Calculated properties

formula & symmetry & functional & result \\
\hline
tetragonal Ag$_9$Au$_2$Zn & P4/mmm, tetragonal & DFT (r2SCAN) & ⟨q$_{Bader}$⟩(Ag) 0.04 e; ⟨q$_{Bader}$⟩(Au) -0.37 e; ⟨q$_{Bader}$⟩(Zn) 0.34 e \\
orthorhombic YNi$_4$Si & Cmmm, orthorhombic & DFT (r2SCAN) & ⟨q$_{Bader}$⟩(Y) 1.73 e; ⟨q$_{Bader}$⟩(Ni) -0.45 e; ⟨q$_{Bader}$⟩(Si) 0.06 e \\
triclinic Mo$_3$Te$_2$Se$_7$Br$_{10}$ & P-1, triclinic & r²SCAN+rVV10 & ⟨q$_{Bader}$⟩(Mo) 1.13 e; ⟨q$_{Bader}$⟩(Te) 1.13 e; ⟨q$_{Bader}$⟩(Se) -0.20 e; ⟨q$_{Bader}$⟩(Br) -0.42 e \\
FeAl3 & Cmcm & DFT (r2SCAN) & ⟨q$_{Bader}$⟩(Fe) -3.53 e; ⟨q$_{Bader}$⟩(Al) 1.18 e \\
rhombohedral NiMnF$_6$ & R-3, rhombohedral & r²SCAN+U & ⟨q$_{Bader}$⟩(Ni) 1.58 e; ⟨q$_{Bader}$⟩(Mn) 2.29 e; ⟨q$_{Bader}$⟩(F) -0.65 e \\
Ti3WC4 & I4/mmm & DFT (r2SCAN) & ⟨q$_{Bader}$⟩(Ti) 1.78 e; ⟨q$_{Bader}$⟩(W) 1.80 e; ⟨q$_{Bader}$⟩(C) -1.78 e \\
triclinic CaFeV(P$_2$O$_7$)$_2$ & P1, triclinic & r²SCAN+U & ⟨q$_{Bader}$⟩(Ca) 1.66 e; ⟨q$_{Bader}$⟩(Fe) 2.07 e; ⟨q$_{Bader}$⟩(V) 2.08 e; ⟨q$_{Bader}$⟩(P) 3.88 e; ⟨q$_{Bader}$⟩(O) -1.52 e \\
monoclinic Cs$_2$Mo$_7$O$_{22}$ & C2/c, monoclinic & DFT (r2SCAN) & ⟨q$_{Bader}$⟩(Cs) 0.93 e; ⟨q$_{Bader}$⟩(Mo) 2.79 e; ⟨q$_{Bader}$⟩(O) -0.97 e \\
chalcopyrite Ga$_{0.5}$Al$_{0.5}$As & I-42d, tetragonal & DFT (r2SCAN) & ⟨q$_{Bader}$⟩(Ga) 0.78 e; ⟨q$_{Bader}$⟩(Al) 2.08 e; ⟨q$_{Bader}$⟩(As) -1.43 e \\
triclinic LiGeS$_2$ & P-1, triclinic & DFT (r2SCAN) & ⟨q$_{Bader}$⟩(Li) 0.91 e; ⟨q$_{Bader}$⟩(Ge) 1.05 e; ⟨q$_{Bader}$⟩(S) -0.98 e \\
Cs2AlCl5 & P21/c & r²SCAN+rVV10 & ⟨q$_{Bader}$⟩(Cs) 0.88 e; ⟨q$_{Bader}$⟩(Al) 2.46 e; ⟨q$_{Bader}$⟩(Cl) -0.84 e \\
tetragonal Sr$_2$PdPt$_3$Ga$_4$ & P-4m2, tetragonal & DFT (r2SCAN) & ⟨q$_{Bader}$⟩(Sr) 1.44 e; ⟨q$_{Bader}$⟩(Pd) -0.62 e; ⟨q$_{Bader}$⟩(Pt) -1.34 e; ⟨q$_{Bader}$⟩(Ga) 0.44 e \\